crystal	symmetry	case	method	result
sperrylite (PtAs2)	-	neutral arsenic vacancy (V(As)), under arsenic-rich conditions	DFT-r2SCAN	unrelaxed formation energy 3.80 eV
γ-Na2B4O7	P-1	neutral O vacancy, site 2i at 0.17 0.95 0.21, O-rich	DFT-r2SCAN	unrelaxed formation energy 7.08 eV; change of net moment 0.0 μB
grossite CaAl4O7	-	neutral oxygen vacancy (V(O)), Wyckoff position 8f (0.12, 0.25, 0.65), in the O-rich limit	DFT-r2SCAN	unrelaxed formation energy 6.87 eV; change of net moment 0.0 μB
monoclinic ZrSi2O6	C2/c, no. 15	neutral oxygen vacancy (V(O)), Wyckoff position 8f (0.14, 0.5, 0.96), in the O-rich limit	DFT-r2SCAN	unrelaxed formation energy 6.63 eV; change of net moment 0.0 μB
orthorhombic TiCoP	Pnma, no. 62	neutral titanium vacancy (V(Ti)), under titanium-rich conditions	DFT-r2SCAN	unrelaxed formation energy 3.65 eV
rhombohedral Ta6Zn7	R-3m, no. 166	neutral tantalum vacancy (V(Ta)), 6c position, (x, y, z) = (0, 0, 0.35), tantalum-rich environment	DFT-r2SCAN	unrelaxed formation energy 2.89 eV; change of net moment 0.0 μB
tetragonal ordered W0.75Mo0.25	P4/mmm, no. 123	neutral tungsten vacancy (V(W)), Wyckoff position 2e at (0, 0.5, 0.5), W-rich limit	DFT-r2SCAN	unrelaxed formation energy 3.57 eV; change of net moment 0.0 μB
orthorhombic Gd5Lu3O12	I212121, no. 24	neutral oxygen vacancy (V(O)), lattice site 8d, (x, y, z) = (0.11, 0.16, 0.38), μ_O at the O-rich limit	DFT-r2SCAN	unrelaxed formation energy 6.96 eV; change of net moment 0.0 μB